Simulation summary

According to PBEsol+DMFT, Hf<sub>2</sub>MnIn [P4/mmm, tetragonal] has a calculated band gap of 0.00 eV.
At the DFT (PBEsol) level, a (100)-oriented surface of Ta<sub>4</sub>WC<sub>5</sub> [C2/m, monoclinic] (film 4.5 angstroms in thickness) shows a work function of 4.45 eV.
According to DFT (PBEsol), a zinc-for-iron substitution (Zn<sub>Fe</sub>) in ZrFeCo<sub>4</sub> [F-43m, cubic] (1-in-4 replacement) has a density of states within about 0.4 eV of the Fermi level of 1.236 states/eV per atom, a spin polarisation near the Fermi level of -59.35 %, a net spin moment of the cell of 25.93 μB and a largest spin moment on one atom of 2.809 μB.
According to HSE06 hybrid DFT, L12 ScGa3 [Pm-3m] (remark: doubtful) has a density of states within about 0.4 eV of the Fermi level of 0.294 states/eV per atom.
According to r2SCAN meta-GGA, V<sub>2</sub>MoAu [P4/nmm, tetragonal] has an energy of formation of -0.09 eV per atom.
At the DFT (PBEsol) level, Cu<sub>2</sub>SiS<sub>3</sub> [Fdd2, orthorhombic] shows an energy of formation of -0.50 eV per atom.
According to DFT (PBEsol), a (100)-oriented surface of Ba<sub>2</sub>SrFeO<sub>6</sub> [I4/m, tetragonal] (film 11.8 angstroms in thickness) has a work function of 4.54 eV.
According to r2SCAN meta-GGA, a (0001)-oriented surface of D024 TiNi<sub>3</sub> (film 18.5 angstroms in thickness) has a surface energy of 2.34 J/m².
At the DFT (PBEsol) level, MoAlSb [I4mm, tetragonal] shows an elastic constant C33 of 311.1 GPa, an elastic constant C44 of 139.0 GPa, a Poisson's ratio (Hill average) of 0.188, a longitudinal speed of sound in a polycrystal of 6.323 km/s, a transverse speed of sound in a polycrystal of 3.920 km/s and an elastic Debye temperature of 501.8 K.
According to PBEsol+DMFT, Sb substituting for W (site 1 of 3) in W3VS7Te [P3m1] (1 in 12) has a largest lasting moment of a d shell in the paramagnet of 0.740 μB and a largest instantaneous moment of a d shell of 1.961 μB.
According to r2SCAN meta-GGA, the (010) surface of WSb2S [C2/m] (4.8 Å film) has an ionization potential of 4.35 eV.
According to MACE-MPA-0 (machine-learned potential), HfZr<sub>2</sub>N [Cmc2<sub>1</sub>, orthorhombic] (remark: without LO-TO splitting) has a top optical phonon of 475 cm⁻¹.